When tetragonal BaAl2GeSi [P4/mmm] (no spin) is calculated with DFT-r2SCAN, the shear modulus is 24 GPa and the Young's modulus is 63 GPa.